Task: estimate the r²SCAN result for a (021)-oriented LuScMg$_4$Rh$_4$ surface (space group Amm2, no. 38).
Answer: specific surface energy 1.30 J/m^2

Q: What does r²SCAN give for a (01$\bar{1}$2)-oriented Zr$_2$WRe$_3$ surface (space group R$\bar{3}$, no. 148)?
A: The specific surface energy is 3.04 J/m^2.

Q: What does r²SCAN give for a (001)-oriented CsBa$_2$Sr$_4$Ca$_2$H$_5$S$_6$ surface (space group I4/mmm, no. 139)?
A: The specific surface energy is 0.32 J/m^2.

Task: estimate the r²SCAN result for the (021) surface of Pt3Ga2GeSi3 (space group Pmmn).
Answer: specific surface energy 1.12 J/m^2

Task: estimate the r²SCAN result for the (10-17) surface of Ba6AsH6I3 (space group R-3m).
Answer: specific surface energy 0.42 J/m^2

Task: estimate the r²SCAN+rVV10 result for the (310) surface of Zn2InCl5 (space group Fd-3m).
Answer: specific surface energy 0.23 J/m^2

Task: estimate the r²SCAN result for a (001)-oriented Ba$_4$ZnO surface (space group P4/nmm, no. 129).
Answer: specific surface energy 0.24 J/m^2

Q: What does r²SCAN+rVV10 give for the (10-13) surface of AlB2-type MgB2 (space group P6/mmm)?
A: The specific surface energy is 2.18 J/m^2.

Q: What does r²SCAN give for the (001) surface of Rh3Al2 (space group I4/mmm)?
A: The specific surface energy is 2.14 J/m^2.

Q: What does r²SCAN give for a (001)-oriented Ag$_{20}$Bi$_3$RhF$_{32}$ surface (space group I$\bar{4}$2m, no. 121)?
A: The specific surface energy is 0.33 J/m^2.

Task: estimate the r²SCAN+rVV10 result for BeHPO4·H2O(012) surface (space group No. 1).
Answer: specific surface energy 0.55 J/m^2

Q: What does r²SCAN give for the (01-11) surface of CaBe2As2 (space group P-3m1)?
A: The specific surface energy is 0.47 J/m^2.